Crystal; System; Theory; Remark; Reorganisation energy λ for q = -2, starting at the q = -3 equilibrium geometry [eV]; SHR in charge state -2, from the geometry of charge state -3; Effective phonon energy ħΩ in charge state -2, along the -2/-3 configuration coordinate [meV]; Reorganisation energy λ for q = -3, starting at the q = -2 equilibrium geometry [eV]; SHR in charge state -3, from the geometry of charge state -2; Effective phonon energy ħΩ in charge state -3, along the -2/-3 configuration coordinate [meV]
baddeleyite-type hafnium oxide; F(i)-Ca(Hf), net spin moment: 1 μB for charge -2, 0 μB for charge -3, metastable defect configuration for charge -3; DD-r²SCAN; "one charge is never the lowest (negative U); such values missed their lab check"; 1.57; 43; 33; 1.86; 52; 32